{"compound": "Na₃BiHg₂O₆", "space_group": "C2/m, #12", "method": "r²SCAN", "electron effective mass along b [m0]": 0.28, "me* (13° from a*) [m0]": 0.30, "electron effective mass me* at 13° from c [m0]": 0.34}
{"compound": "LiBaAcO3", "space_group": "Cmcm", "method": "r²SCAN", "enthalpy of formation [eV/atom]": -2.85}
{"compound": "LaMg5", "space_group": "P6/mmm", "method": "r²SCAN", "G-modulus [GPa]": 26.8, "Young's modulus [GPa]": 65.3, "Poisson's ratio ν": 0.22, "crystallographic density Dx [g/cm3]": 2.74, "bulk modulus [GPa]": 38.7, "universal elastic anisotropy (AU)": 0.18}
{"compound": "CaMgCu₂Si₂", "space_group": "P-3m1, #164", "method": "r²SCAN", "C_abs/V of a small sphere in water (400–700 nm) [μm²/μm³]": 15, "C_abs/V of a small sphere in water (700–1350 nm) [μm²/μm³]": 9.5}